Simulation summary

Formula; System; Theory; Remark; Segregation energy for the energetically preferred site, interstitial solute in bulk Al3Sc as reference (negative = stable segregation) [eV]
interstitial F at the Σ5 (310)[001] symmetric tilt grain boundary in L12 Al3Sc; one solute atom per 1.06 nm²; RPBE; not checked against measurements; -1.30